Computed values

wurtzite AlN, nearest-neighbor Y_{Al}–B_{Al} pair, lowest-energy configuration for each charge state by HSE06 (remark: it may have changed its form; not checked against measurements) => CTL (+1/0) referenced to the valence band edge, -2% in-plane biaxial strain on (001) 0.937 eV
HfZrO4 in Pc, nearest-neighbor La_{Hf}–F_{O} pair, ordered alloy, lowest-energy configuration for each charge state by HSE06 (remark: the supercell may bias an open shell's anisotropy; its two charges lie on unlike sites or axes; a charge isn't stable at this strain; not checked against measurements) => CTL (0/-1) referenced to the valence band edge, -2% in-plane biaxial strain on (001) 5.294 eV, ε(0/-1) − E_VBM under [100] uniaxial stress at +1% strain 5.303 eV
alpha-quartz GeO2 in P3121, nearest-neighbor Y_{Ge}–N_{O} pair, lowest-energy configuration for each charge state by HSE06 (remark: the pair may not be bound; the supercell may bias an open shell's anisotropy; a charge isn't stable at this strain; not checked against measurements) => CTL (-1/-2) referenced to the valence band edge, -2% in-plane biaxial strain on (001) 3.408 eV